With the RPA on a reaction (on r2SCAN's orbitals), we obtain for Cd4TeSe3 in Pmm2 an energy to give off solid Se by the RPA of 1.45 eV per Se atom.

Calculations on tetragonal CuGaSe4Sn in I-4 (reaction: release_Se) with the RPA on a reaction (on r2SCAN's orbitals, with some energies from r2SCAN+rVV10) (remark: from its rivals) yield an energy to give off solid Se by the RPA of 0.46 eV per Se atom.

With the RPA on a reaction (on r2SCAN's orbitals), we obtain for rhombohedral Cu3ScSe3 in R-3 an energy to give off solid Se by the RPA of 0.58 eV per Se atom.

With the RPA on a reaction (on r2SCAN's orbitals), we obtain for Cu2InAlSe3S in P1 an energy to give off solid Se by the RPA of 0.89 eV per Se atom.